Computed values

[r²SCAN+rVV10] amorphous HfO2, reaction Hf-O + CH3OH → Hf-OCH3 + H-O of one molecule with one Hf-O bond, at one 2.12 Å bond picked as typical, with the attacked Hf bonded to 6 O, and the leaving O to 4 Hf at angles of 89°, 102° and 137° to the bond, in the product (remark: a learned potential made the glass; other bonds change too; the molecule falls apart with no barrier): Bader charge on the attacked Hf atom = 2.59 e, partial charge (Bader) on the leaving O = -1.31 e, AIM charge on the oxygen atom from the reactant molecule = -1.28 e, AIM charge on the hydrogen atom being transferred = 0.62 e
[r²SCAN+rVV10] a-Hf2Si2O5N2, reaction Hf-O + HF → Hf-F + H-O of one molecule with one Hf-O bond, at one 2.04 Å bond picked for a low transition state, with the attacked Hf bonded to 2 N and 3 O, and the leaving O to 3 Hf at angles of 100° and 143° to the bond, in the product (remark: a learned potential made the glass; the attacked bond doesn't fully break): Bader charge on the attacked Hf atom = 2.61 e, partial charge (Bader) on the leaving O = -1.34 e, AIM charge on the fluorine atom from the reactant molecule = -0.75 e, AIM charge on the hydrogen atom being transferred = 0.67 e